Simulation summary

According to r²SCAN+rVV10, potassium silver carbonate (KAgCO3) (space group No. 73) has a rigidity modulus of 19 GPa and a tensile modulus of 50 GPa.

At the r²SCAN with independent particles and HSE06's gap, at long wavelengths level, CdAg2SiTe3S (space group No. 8) shows a long-wavelength birefringence in the independent-particle approximation of 0.134 and a static refractive index in the independent-particle approximation of 2.81.

At the Ziman's formula (on r²SCAN's electron-phonon coupling, with PBEsol's spin-orbit correction) level, WTi4N4 (space group No. 87) shows a (1/ρ)(dρ/dT) of the phonon-limited resistivity at 300 K in r2SCAN with any SOC correction of 0.438 % per K.

At the r²SCAN+U level, Bi2ZnFe2O10H2 (space group No. 14) (remark: without LO-TO splitting) shows a highest-frequency Γ mode without LO–TO splitting of 3397 cm^-1.

At the DFT-r2SCAN level, the (31-2) surface of Rb4HfO4 (space group P-1) shows a γ_surf of 0.36 J m-2.

At the DFT-HSE06 level, TiZr3Ba4O12 (space group No. 123) shows a V/N of 14.2 A^3/atom.

At the r²SCAN+rVV10 level, MgAg2SiTe4 (space group No. 121) shows a mass density of 5.24 g/cc, a signed distance to the hull of all other phases (positive above) of 29 meV per atom and a cohesive energy (E_coh) of 3.15 eV/atom.

According to DFT-r2SCAN, V5C2 (space group No. 12) has a mass density of 5.85 g/cc, a signed distance to the hull of all other phases (positive above) of 61 meV per atom, a cohesive energy (E_coh) of 5.94 eV/atom and a total DOS at the Fermi energy of 0.52 per eV per atom.

At the DFT-r2SCAN level, Pb2MgUO6 (space group P21/c) shows a net magnetization of 0.00 μ_B/atom.

At the r²SCAN+rVV10 level, GaY2S (space group No. 63) shows a V/N of 22.3 A^3/atom.

At the a fit to the RPA's screening (on r²SCAN's bands) level, Bi2TeSe2 (space group No. 62) shows a screening parameter of 1.17 Å⁻¹.

According to phonons alone in r²SCAN, at 300 K, TiZr3N4 (space group No. 166) has an electronic mean free path ℓ at T = 300 K calculated with r²SCAN of 4.0 nm.

According to DFT-r2SCAN, antiperovskite Sc3InN (space group Pm-3m) has a √⟨v_F²⟩ of 3.54 10⁵ m/s, an unscreened plasma frequency along a of 2.96 eV, a plasma frequency along the b axis of 2.96 eV and an unscreened plasma frequency along c of 2.96 eV.

According to strained cells' levels (r²SCAN, without spin-orbit coupling), GaInZnTe4 (space group No. 82) has a CBM deformation potential E_def of 2.5 eV.

At the Boltzmann equation in r²SCAN+U level, CaMnSiO4 (space group Pnma) shows a coherence fraction κ_C/κ_L at 300 K (r2SCAN+U, BTE) of 8.62 % and a mean phonon Γ/ω (r2SCAN+U, 300 K) of 2.4 %.

At the DFT-r2SCAN level, the Ti4CO (101) surface (space group No. 109) shows a γ_surf of 2.12 J m-2.